compound	case	functional	remark	result
heavily doped GaAs (F-43m) with 1.56% substitution of Ga by Si ([Si] = 3.4×10²⁰ cm⁻³)	periodic array of neutral dopants, at the undoped r2SCAN lattice, no spin-orbit coupling	LAK on r²SCAN geometries	not checked against measurements	doping-induced shift of the lowest level of the split conduction band edge -0.082 eV; unfolding weight of the lowest-energy CBM sublevel 86 %; change in energy on doping of the second-lowest level arising from the conduction band edge splitting 0.164 eV; spectral weight of the second-lowest level formed by splitting of the conduction band edge E_c 12 %
α-BeO	Zn_Be center, neutral, 1e20 defects/cm³	HSE06 (partly with r²SCAN force constants) + T-matrix and Boltzmann transport	the same calculation in r2SCAN missed its lab check	average phonon-defect scattering rate at 3 THz due to the mass difference only 3.0 ns⁻¹; average phonon-defect scattering rate at 4 THz due to the mass difference only 16 ns⁻¹; average phonon-defect scattering rate at 6 THz due to the mass difference only 340 ns⁻¹; average phonon-defect scattering rate at 8 THz due to the mass difference only 120 ns⁻¹; average phonon-defect scattering rate at 12 THz due to the mass difference only 52 ns⁻¹; average phonon-defect scattering rate at 16 THz due to the mass difference only 74 ns⁻¹